Calculated properties

BaNiAlSi2 [P-6m2]; r²SCAN; volume 20.0 Å³/atom